Simulation summary

amorphous In-Zn mixed oxide with a molar In-to-Zn ratio of 1:5, O atom (neighbours Zn at 1.97 Å (which has 4 O), Zn at 1.98 Å (5 O), Zn at 2.07 Å (4 O), In at 2.16 Å (5 O); 2.86 Å from the defect) at an O vacancy (charge +2; the missing O was bonded to 2 In and 2 Zn; nearest metals In at 1.8 Å, Zn at 2.2 Å, Zn at 2.5 Å, In at 2.9 Å and Zn at 3.2 Å)
functional: LAK ΔSCF on r2SCAN geometries
remark: not checked against measurements; a learned potential made the glass; without the cell's charged background, about 0.2 eV higher per unit of positive charge
E_B(O 1s) − ⟨E_B(O 1s, defect-free film)⟩: -0.24 eV